First-principles data

Crystal	Case	Method	Result
(3-aminopropyl)triethoxysilane adsorbed on α-cristobalite SiO2(101) with 4.9 single silanols per nm²	coverage 0.61 per nm², intact	r2SCAN+rVV10	shortest donor-H-to-acceptor distance in O-H···N hydrogen bonds from the surface 1.54 Å; largest change in Si-O bond length on adsorption 0.016 Å; largest change in C-O bond length on adsorption 0.013 Å
HNEt2 adsorbed on hydroxylated α-Al2O3(0001), with 15.3 bridging OH per nm²	coverage 0.73 per nm², intact	r2SCAN+rVV10	shortest donor-H-to-acceptor distance in O-H···N hydrogen bonds from the surface 1.96 Å; largest change in C-H bond length on adsorption -0.012 Å; largest change in C-N bond length on adsorption 0.010 Å